Relaxed structures from a DFT study of interstitial O near the interface of SiO2 on Si(001) (model 3)

They can include metastable forms and reference structures, such as a clean host or a free molecule. Learned potentials proposed many of the starting structures, and made any amorphous part.

A periodic cell (H6O70Si133, charge +1, net moment 1 μB), relaxed in r2SCAN:
209
Lattice="10.8886 0 0 0 10.8886 0 0.5359 0.1607 30.0152" pbc="T T T"
O 2.865 8.148 0.133
O 8.369 2.625 0.206
Si 4.438 4.075 0.61
Si 1.704 7.061 0.569
Si 3.989 9.277 0.57
Si 1.314 1.263 0.693
Si 7.487 7.344 0.741
Si 9.18 9.066 0.721
Si 7.282 1.514 0.753
Si 9.47 3.71 0.779
Si 2.861 5.378 1.844
Si 2.913 0.022 1.9
Si 8.348 5.446 1.898
Si 0.143 8.171 1.933
Si 5.624 8.188 1.932
Si 5.718 2.745 2.051
Si 8.341 10.806 2.095
Si 0.069 2.578 2.174
Si 4.271 6.736 3.24
Si 4.277 1.35 3.317
Si 1.526 4.043 3.303
Si 9.774 6.681 3.272
Si 1.563 9.536 3.25
Si 7.027 4.136 3.387
Si 6.895 9.532 3.412
Si 9.656 1.228 3.524
Si 8.349 8.028 4.573
Si 2.909 8.132 4.619
Si 2.89 2.707 4.694
Si 0.203 5.389 4.719
Si 5.602 5.46 4.727
Si 0.279 10.801 4.717
Si 8.316 2.711 4.786
Si 5.579 10.91 4.785
Si 9.879 9.247 5.856
Si 1.584 6.765 6.032
Si 1.513 1.358 6.086
Si 6.826 1.495 6.147
Si 4.203 4.118 6.064
Si 9.695 4.077 6.099
Si 6.968 6.833 6.075
Si 4.191 9.518 6.062
O 8.865 10.159 6.714
Si 8.309 5.444 7.442
Si 0.227 8.062 7.422
Si 0.135 2.709 7.478
Si 5.502 2.821 7.5
Si 2.881 5.452 7.462
Si 5.583 8.209 7.452
Si 2.85 10.884 7.455
Si 8.046 0.248 7.697
Si 4.162 1.405 8.812
Si 1.486 4.1 8.812
Si 6.927 4.139 8.838
Si 9.655 6.817 8.789
Si 4.218 6.851 8.826
Si 1.455 9.542 8.794
Si 9.622 1.464 8.926
Si 6.798 9.6 8.93
Si 8.272 8.194 10.134
Si 2.839 2.755 10.204
Si 5.58 5.495 10.206
Si 11.002 5.451 10.175
Si 2.823 8.214 10.193
Si 10.989 10.895 10.192
Si 5.455 0.086 10.256
Si 8.26 2.813 10.277
Si 1.48 1.377 11.541
Si 1.481 6.799 11.528
Si 9.6 9.525 11.518
Si 6.843 1.442 11.59
Si 4.224 4.119 11.559
Si 9.654 4.155 11.605
Si 6.948 6.857 11.555
Si 4.119 9.616 11.592
Si 5.558 8.256 12.849
Si 8.188 10.874 12.838
Si 11.031 2.736 12.899
Si 2.884 5.48 12.917
Si 10.938 8.111 12.852
Si 2.795 0.069 13.009
Si 5.535 2.811 13.031
Si 8.297 5.507 12.975
Si 9.562 1.345 14.102
Si 4.258 6.918 14.23
Si 1.387 9.458 14.168
Si 1.541 4.086 14.257
Si 6.864 9.559 14.288
Si 4.171 1.443 14.417
Si 6.943 4.196 14.384
Si 9.646 6.834 14.373
Si 10.85 10.782 15.426
Si 2.794 8.204 15.547
Si 8.353 2.708 15.575
Si 11.079 5.415 15.628
Si 5.741 5.794 15.688
Si 8.25 8.239 15.678
Si 5.553 10.931 15.71
Si 3.029 3.01 15.796
O 1.05 0.93 16.085
Si 10.093 3.668 16.825
Si 4.195 4.667 16.911
Si 1.769 6.596 16.919
Si 3.979 9.654 16.923
Si 7.233 1.18 16.963
Si 9.38 9.8 16.963
Si 0.808 2.023 17.261
O 2.32 2.63 17.28
Si 6.903 7.16 17.276
O 2.989 5.644 17.462
O 8.315 10.943 17.48
H 3.066 10.583 17.645
O 4.984 4.044 18.187
H 9.703 4.041 18.196
O 1.053 7.262 18.215
O 6.704 2.021 18.254
O 9.96 9.03 18.288
Si 5.369 8.555 18.409
O 11.187 1.187 18.547
Si 6.283 3.434 18.92
O 7.535 4.474 18.909
O 9.547 6.455 18.948
Si 10.597 7.701 18.984
Si 7.974 6.036 19.142
O 5.983 9.834 19.255
O 4.777 7.517 19.543
Si 10.917 1.216 20.141
O 5.832 3.149 20.426
O 9.327 1.151 20.494
O 11.03 8.115 20.483
O 0.665 2.592 20.662
O 7.716 6.327 20.729
Si 5.657 10.4 20.748
O 4.679 0.792 20.783
O 0.707 10.761 20.758
O 3.25 2.939 21.047
Si 4.568 7.66 21.152
Si 4.718 2.338 21.268
O 1.593 4.953 21.396
Si 10.947 9.43 21.426
O 7.048 10.871 21.393
O 3.042 7.251 21.486
Si 8.605 0.244 21.64
Si 1.769 3.333 21.573
O 4.924 9.194 21.555
O 9.371 9.708 21.695
O 5.522 6.67 21.994
Si 7.017 6.095 22.181
Si 2.342 6.052 22.316
O 7.004 4.535 22.637
O 5.223 2.506 22.8
O 0.824 9.154 22.812
O 8.763 0.994 23.054
O 1.48 2.823 23.075
O 3.491 5.221 23.102
O 1.369 6.668 23.442
O 7.731 6.942 23.362
Si 6.228 3.488 23.615
H 1.961 3.212 23.813
Si 0.694 8.035 23.967
O 10.046 7.715 24.251
Si 8.105 1.196 24.505
O 7.225 2.555 24.478
Si 3.938 5.101 24.639
O 5.371 4.37 24.67
Si 8.61 7.188 24.695
O 7.205 10.774 24.887
O 2.782 4.162 25.294
O 4.043 6.554 25.327
O 1.377 8.57 25.313
O 9.329 1.394 25.545
O 8.751 5.783 25.511
O 7.985 8.335 25.662
O 5.467 8.801 25.716
H 2.85 10.566 25.839
Si 6.916 9.527 25.892
O 0.787 2.644 26.144
Si 4.567 7.635 26.415
Si 2.177 9.408 26.435
Si 10.184 2.203 26.64
Si 2.066 3.522 26.59
O 9.394 3.582 26.987
Si 8.998 5.158 26.982
O 3.286 8.383 27.069
O 3.146 2.574 27.331
O 5.319 4.113 27.415
O 6.991 10.163 27.39
O 5.426 6.798 27.52
O 1.663 4.745 27.557
O 1.139 9.939 27.565
O 5.411 1.409 27.729
O 10.209 5.998 27.696
O 7.633 5.327 27.828
O 10.389 1.172 27.886
Si 4.598 2.778 28
Si 6.049 5.411 28.082
Si 6.191 0.183 28.454
Si 0.614 5.482 28.529
Si 11.055 10.744 28.567
O 9.941 9.718 29.169
O 5.142 10.108 29.231
O 1.421 6.674 29.27
H 7.717 7.295 29.323
O 7.224 0.859 29.494
O 4.447 3.065 29.595
O 10.963 4.389 29.587
H 2.339 2.382 29.714
O 5.791 5.324 29.694
O 0.977 0.3 29.897

A periodic cell (H6O70Si133), relaxed in HSE06:
209
Lattice="10.8886 0 0 0 10.8886 0 0.5359 0.1607 30.0152" pbc="T T T"
O 8.358 2.634 0.234
O 2.867 8.144 0.161
Si 4.441 4.087 0.641
Si 1.71 7.058 0.61
Si 3.985 9.273 0.611
Si 1.319 1.262 0.727
Si 7.277 1.52 0.787
Si 9.459 3.711 0.816
Si 7.498 7.354 0.792
Si 9.191 9.076 0.763
Si 2.903 0.012 1.93
Si 2.867 5.383 1.87
Si 8.35 5.449 1.931
Si 0.145 8.167 1.958
Si 5.621 8.191 1.959
Si 5.713 2.748 2.069
Si 8.335 10.813 2.114
Si 0.06 2.575 2.192
Si 4.271 1.351 3.338
Si 1.526 4.039 3.322
Si 4.275 6.737 3.273
Si 9.776 6.682 3.3
Si 1.558 9.53 3.285
Si 7.025 4.137 3.414
Si 6.893 9.536 3.431
Si 9.655 1.224 3.551
Si 8.343 8.034 4.581
Si 2.908 8.131 4.633
Si 2.887 2.706 4.704
Si 0.204 5.387 4.731
Si 5.601 5.457 4.741
Si 0.271 10.805 4.735
Si 8.316 2.713 4.792
Si 5.574 10.911 4.792
Si 9.876 9.244 5.868
Si 1.588 6.761 6.045
Si 1.514 1.359 6.102
Si 4.203 4.112 6.077
Si 9.695 4.074 6.11
Si 6.968 6.832 6.087
Si 4.19 9.517 6.075
Si 6.831 1.49 6.151
O 8.87 10.142 6.746
Si 8.308 5.444 7.437
Si 0.225 8.058 7.421
Si 5.581 8.209 7.449
Si 0.133 2.711 7.477
Si 5.505 2.815 7.497
Si 2.882 5.45 7.464
Si 2.849 10.885 7.452
Si 8.044 0.248 7.702
Si 4.167 1.399 8.811
Si 1.486 4.098 8.813
Si 6.93 4.134 8.834
Si 4.219 6.849 8.826
Si 9.656 6.812 8.789
Si 1.456 9.539 8.791
Si 9.623 1.463 8.927
Si 6.796 9.597 8.931
Si 8.271 8.192 10.121
Si 5.453 0.087 10.248
Si 2.839 2.752 10.187
Si 5.58 5.492 10.19
Si 11.001 5.452 10.163
Si 2.821 8.213 10.179
Si 10.989 10.893 10.179
Si 8.257 2.813 10.266
Si 1.485 1.371 11.526
Si 4.227 4.112 11.542
Si 1.484 6.795 11.518
Si 6.949 6.852 11.54
Si 9.604 9.52 11.503
Si 6.847 1.434 11.581
Si 9.656 4.15 11.591
Si 4.12 9.611 11.579
Si 10.94 8.11 12.833
Si 5.556 8.251 12.821
Si 8.192 10.866 12.818
Si 11.032 2.733 12.867
Si 2.889 5.475 12.892
Si 8.295 5.503 12.948
Si 5.533 2.807 13.009
Si 2.796 10.954 12.987
Si 9.574 1.339 14.075
Si 1.544 4.077 14.224
Si 4.263 6.913 14.206
Si 1.392 9.456 14.152
Si 9.643 6.83 14.345
Si 6.861 9.549 14.261
Si 4.172 1.435 14.396
Si 6.943 4.192 14.355
Si 10.847 10.776 15.401
Si 8.352 2.702 15.528
Si 2.799 8.196 15.52
Si 11.083 5.412 15.58
Si 8.234 8.223 15.65
Si 5.74 5.786 15.661
Si 5.556 10.924 15.679
Si 3.02 3.002 15.763
O 1.036 0.897 16.111
Si 10.089 3.67 16.77
Si 7.238 1.178 16.921
Si 4.19 4.657 16.871
Si 1.769 6.583 16.879
Si 3.99 9.643 16.897
Si 9.365 9.787 16.914
Si 0.797 2.032 17.24
O 2.309 2.63 17.246
Si 6.895 7.148 17.26
O 2.986 5.634 17.424
O 8.314 10.938 17.439
H 3.079 10.571 17.621
O 4.987 4.039 18.147
H 9.685 4.06 18.131
O 6.713 2.027 18.21
O 1.039 7.24 18.175
O 9.955 9.015 18.234
Si 5.366 8.548 18.394
O 11.176 1.255 18.561
Si 6.279 3.428 18.883
O 7.528 4.471 18.902
O 9.539 6.456 18.942
Si 10.592 7.697 18.941
Si 7.969 6.031 19.13
O 5.976 9.825 19.247
O 4.777 7.521 19.541
Si 10.907 1.243 20.147
O 5.814 3.135 20.384
O 11.036 8.133 20.431
O 9.321 1.171 20.511
O 0.65 2.602 20.712
O 7.721 6.311 20.723
Si 5.653 10.396 20.732
O 0.694 10.776 20.737
O 4.673 0.785 20.77
O 3.241 2.93 21.043
Si 4.578 7.663 21.147
Si 4.713 2.332 21.242
O 1.602 4.951 21.429
Si 10.938 9.435 21.382
O 7.043 10.871 21.375
O 3.059 7.242 21.49
O 4.921 9.198 21.549
Si 8.598 0.237 21.631
Si 1.775 3.332 21.597
O 9.361 9.702 21.646
O 5.545 6.693 21.994
Si 7.031 6.098 22.178
Si 2.35 6.061 22.333
O 6.987 4.541 22.637
O 5.225 2.505 22.768
O 0.803 9.158 22.772
O 8.757 0.943 23.064
O 1.513 2.818 23.1
O 3.492 5.238 23.129
O 1.37 6.695 23.439
O 7.763 6.927 23.361
Si 6.218 3.48 23.599
H 1.972 3.225 23.839
Si 0.694 8.065 23.952
O 10.054 7.742 24.269
O 7.223 2.543 24.443
Si 8.104 1.189 24.509
O 5.353 4.33 24.669
Si 3.939 5.094 24.662
Si 8.621 7.199 24.703
O 7.198 10.784 24.922
O 2.769 4.176 25.317
O 4.074 6.541 25.346
O 1.398 8.633 25.269
O 9.331 1.419 25.533
O 8.775 5.806 25.53
O 7.976 8.347 25.653
O 5.465 8.799 25.748
Si 6.909 9.534 25.921
H 2.873 10.588 25.891
O 0.789 2.648 26.168
Si 4.566 7.629 26.439
Si 2.176 9.422 26.442
Si 10.182 2.207 26.647
Si 2.064 3.529 26.618
O 9.395 3.59 26.984
Si 9.007 5.168 26.999
O 3.266 8.368 27.058
O 3.156 2.592 27.345
O 5.338 4.111 27.434
O 6.975 10.167 27.415
O 5.417 6.793 27.547
O 1.653 4.743 27.585
O 1.116 9.929 27.555
O 10.216 5.995 27.722
O 5.401 1.41 27.767
O 7.634 5.343 27.826
O 10.374 1.156 27.871
Si 4.604 2.788 28.029
Si 6.054 5.411 28.108
Si 6.185 0.187 28.495
Si 0.613 5.478 28.57
Si 11.054 10.744 28.576
O 9.957 9.725 29.206
O 1.427 6.659 29.309
O 5.144 10.111 29.272
H 7.737 7.295 29.373
O 7.222 0.868 29.519
O 4.443 3.091 29.612
O 10.949 4.388 29.616
O 5.805 5.322 29.713
H 2.379 2.396 29.782
O 1.005 0.329 29.868

A periodic cell (H6O70Si133, charge +1, net moment 1 μB), relaxed in HSE06:
209
Lattice="10.8886 0 0 0 10.8886 0 0.5359 0.1607 30.0152" pbc="T T T"
O 8.367 2.628 0.241
O 2.873 8.142 0.165
Si 4.448 4.081 0.623
Si 1.714 7.054 0.595
Si 3.994 9.27 0.6
Si 1.322 1.253 0.71
Si 9.194 9.069 0.746
Si 7.284 1.512 0.774
Si 9.471 3.708 0.808
Si 7.503 7.345 0.778
Si 2.875 5.378 1.867
Si 8.352 5.442 1.93
Si 2.909 10.896 1.927
Si 0.149 8.164 1.955
Si 5.631 8.183 1.956
Si 5.717 2.742 2.067
Si 8.344 10.804 2.114
Si 0.076 2.57 2.188
Si 4.275 1.345 3.33
Si 1.534 4.037 3.314
Si 4.279 6.734 3.261
Si 9.78 6.679 3.292
Si 1.562 9.527 3.275
Si 7.026 4.132 3.405
Si 6.898 9.531 3.426
Si 9.66 1.226 3.538
Si 8.351 8.027 4.585
Si 2.914 8.126 4.635
Si 2.893 2.702 4.706
Si 0.211 5.383 4.73
Si 5.606 5.456 4.743
Si 0.278 10.799 4.733
Si 8.318 2.708 4.795
Si 5.58 10.908 4.794
Si 9.88 9.242 5.867
Si 1.593 6.755 6.04
Si 1.515 1.357 6.095
Si 4.206 4.112 6.072
Si 9.697 4.074 6.104
Si 6.97 6.831 6.084
Si 4.193 9.516 6.069
Si 6.832 1.488 6.151
O 8.879 10.138 6.75
Si 8.313 5.44 7.444
Si 0.235 8.052 7.423
Si 0.136 2.707 7.483
Si 5.508 2.814 7.502
Si 2.887 5.445 7.47
Si 5.584 8.207 7.456
Si 2.852 10.88 7.458
Si 8.047 0.242 7.704
Si 4.164 1.402 8.809
Si 1.486 4.098 8.812
Si 6.928 4.136 8.835
Si 9.657 6.815 8.787
Si 4.218 6.85 8.826
Si 1.455 9.538 8.791
Si 9.621 1.465 8.927
Si 6.795 9.599 8.932
Si 8.273 8.191 10.127
Si 2.84 2.751 10.197
Si 5.581 5.492 10.199
Si 11.002 5.451 10.17
Si 2.821 8.211 10.188
Si 10.988 10.892 10.184
Si 5.452 0.084 10.254
Si 8.257 2.811 10.274
Si 1.48 1.373 11.527
Si 4.223 4.118 11.547
Si 1.479 6.798 11.522
Si 6.946 6.857 11.542
Si 9.599 9.524 11.506
Si 6.839 1.44 11.584
Si 9.65 4.156 11.594
Si 4.113 9.615 11.583
Si 10.935 8.113 12.841
Si 5.553 8.254 12.83
Si 8.186 10.869 12.824
Si 11.028 2.734 12.876
Si 2.885 5.478 12.902
Si 5.529 2.811 13.018
Si 8.292 5.506 12.958
Si 2.791 10.957 12.995
Si 9.563 1.346 14.077
Si 1.536 4.082 14.231
Si 4.256 6.918 14.212
Si 1.385 9.461 14.156
Si 6.856 9.555 14.268
Si 4.165 1.441 14.401
Si 6.936 4.199 14.362
Si 9.637 6.835 14.352
Si 10.84 10.782 15.407
Si 8.349 2.707 15.538
Si 2.794 8.203 15.527
Si 11.076 5.416 15.589
Si 5.736 5.794 15.669
Si 8.23 8.228 15.658
Si 5.549 10.928 15.686
Si 3.015 3.007 15.772
O 1.029 0.915 16.097
Si 10.084 3.675 16.781
Si 7.23 1.184 16.928
Si 4.185 4.662 16.881
Si 1.763 6.591 16.887
Si 3.983 9.649 16.905
Si 9.362 9.793 16.926
Si 0.792 2.033 17.246
O 2.304 2.633 17.25
Si 6.892 7.154 17.268
O 2.98 5.64 17.425
O 8.306 10.942 17.439
H 3.068 10.58 17.619
H 9.677 4.067 18.14
O 6.704 2.033 18.21
O 4.983 4.045 18.152
O 1.034 7.25 18.177
O 9.951 9.02 18.24
Si 5.363 8.555 18.402
O 11.166 1.24 18.552
Si 6.274 3.433 18.892
O 7.524 4.475 18.897
O 9.536 6.461 18.938
Si 10.588 7.703 18.951
Si 7.969 6.031 19.136
O 5.972 9.834 19.245
O 4.776 7.524 19.541
Si 10.908 1.242 20.145
O 5.812 3.139 20.39
O 11.034 8.137 20.437
O 9.322 1.174 20.511
O 0.657 2.606 20.686
O 7.72 6.311 20.725
Si 5.653 10.401 20.736
O 0.697 10.778 20.737
O 4.672 0.788 20.771
O 3.243 2.935 21.051
Si 4.577 7.665 21.15
Si 4.712 2.334 21.249
O 1.6 4.956 21.417
Si 10.94 9.441 21.39
O 7.045 10.875 21.373
O 3.057 7.246 21.487
O 4.925 9.199 21.549
Si 8.599 0.243 21.633
Si 1.77 3.337 21.588
O 9.364 9.709 21.652
O 5.542 6.691 21.992
Si 7.028 6.097 22.18
Si 2.348 6.063 22.326
O 6.989 4.539 22.638
O 5.229 2.502 22.774
O 0.807 9.163 22.778
O 8.755 0.954 23.064
O 1.49 2.825 23.088
O 3.489 5.24 23.123
O 1.368 6.695 23.433
O 7.758 6.927 23.362
Si 6.22 3.48 23.603
H 1.956 3.22 23.829
Si 0.694 8.063 23.951
O 10.053 7.742 24.263
Si 8.102 1.191 24.509
O 7.222 2.546 24.454
O 5.353 4.335 24.669
Si 3.937 5.095 24.654
Si 8.623 7.197 24.699
O 7.199 10.782 24.92
O 2.77 4.171 25.312
O 4.069 6.54 25.347
O 1.393 8.62 25.277
O 9.328 1.413 25.538
O 8.78 5.804 25.527
O 7.979 8.341 25.655
O 5.467 8.796 25.746
Si 6.912 9.529 25.912
H 2.872 10.585 25.875
O 0.791 2.641 26.168
Si 4.566 7.628 26.433
Si 2.18 9.419 26.434
Si 10.183 2.205 26.643
Si 2.067 3.523 26.608
O 9.401 3.589 26.991
Si 9.01 5.166 26.993
O 3.271 8.372 27.06
O 3.158 2.586 27.342
O 5.342 4.107 27.433
O 6.981 10.159 27.413
O 5.415 6.793 27.547
O 1.658 4.734 27.585
O 1.127 9.932 27.558
O 10.216 5.993 27.724
O 5.408 1.407 27.764
O 7.639 5.344 27.827
O 10.376 1.159 27.877
Si 4.606 2.784 28.018
Si 6.058 5.412 28.097
Si 6.192 0.182 28.482
Si 0.617 5.475 28.557
Si 11.057 10.743 28.566
O 9.957 9.719 29.197
O 1.433 6.656 29.302
O 5.152 10.112 29.271
H 7.738 7.283 29.362
O 7.228 0.861 29.515
O 4.445 3.084 29.607
O 10.96 4.392 29.619
O 5.811 5.319 29.709
H 2.384 2.38 29.761
O 0.993 0.317 29.878
